GGA-PBEsol predicts that a substitutional antimony impurity at the aluminum site (site 1 of 3) in orthorhombic Al6Mn (1 of 24 replaced) has an average DOS within approximately ±0.4 eV of the Fermi level of 0.312 states/eV per atom.
GGA-PBEsol predicts that a neutral niobium monovacancy (next to 3 Nb and 5 W) in Nb11W5 [Pm-3m, cubic] (32-site supercell) has an average DOS within approximately ±0.4 eV of the Fermi level of 0.947 states/eV per atom.